DFT results

the gas-phase dissociative electron attachment e⁻ + MoFCl2 → MoCl2 + F⁻; B2GP-PLYP-D3(BJ)//ωB97X-D3(BJ) (remark: not checked against measurements); thermochemical reaction threshold ΔE(0 K): 1.87 eV
gas-phase dissociative attachment (e + La(CF3)2 → CF3⁻ + La(CF3)); ωB97M-V//ωB97X-D3(BJ) (remark: not checked against measurements; spin-contaminated; the neutral has a lower form); thermochemical reaction threshold ΔE(0 K): 1.65 eV